CaCrMnP₂ in I4̄m2, biaxially strained by +3% in the (100) plane by hybrid DFT (HSE06) -> computed E_gap 0.0 eV
InAl₄AsSb₄ in R3m, under uniaxial strain of +1.5% in the [112̄0] direction, other dimensions fixed by CHGNet 0.3.0 (machine-learned potential) -> strain energy 0.835 meV per atom, uniaxial stress (tension positive) 0.658 GPa
RbTaOI₄ in C2 by r²SCAN+D3(BJ) -> conduction-band effective mass 1.38 m0
NaAlS2 in P-4m2 by DFT (r2SCAN) -> computed E_gap 3.0 eV
Li₂AgBiBr₆ in R3, biaxially strained by +3% in the (0001) plane by DFT (LDA) -> strain energy 5.828 meV per atom, mean in-plane stress (negative in compression) 1.202 GPa
InAl2GaP3As in Amm2 by hybrid DFT (HSE06) -> volume per atom 22 Å³/atom
CaO (calcium oxide) in P6₃/mmc, +1.5% biaxial strain in (0001), no Poisson relaxation by hybrid DFT (HSE06) -> computed direct gap E_g,dir 4.943 eV [experiment: unstrained CaO (phase not stated): smallest direct gap = 6.88 eV (2 K, at X)]
Ni2CuAl5 in Pm by BEEF-vdW -> formation energy from the elements -0.3 eV per atom
BaMg2N2 in P-3m1 by PET-OMat-S+D3(BJ) (machine-learned potential) -> κ_l,avg (300 K) 5.415 W/mK, lattice thermal conductivity perpendicular to the c axis at 300 K 6.390 W/mK, c-axis lattice thermal conductivity at 300 K 3.466 W/mK, direction-averaged lattice contribution to the thermal conductivity at 300 K with every element isotopically pure 5.476 W/mK
RbHgScF₆ in P312, -1.2% [112̄0] uniaxial strain by DFT (r2SCAN) -> strain energy 0.197 meV per atom, uniaxial stress (tension positive) -0.266 GPa
Ba₃Lu₂Se₆ in I4/mmm by DFT-PBEsol -> second-order elastic constant C13 23.96 GPa, second-order elastic constant C33 70.78 GPa, second-order elastic constant C44 8.67 GPa, VRH Poisson's ratio 0.339, polycrystalline P-wave velocity 3.313 km/s, transverse elastic wave velocity in the polycrystal 1.636 km/s
Sn₅SSe₄ in C2/m by PET-MAD-S 1.6 (machine-learned potential) (remark: without LO-TO splitting) -> highest phonon wavenumber at q = 0 (without LO–TO splitting) 167 1/cm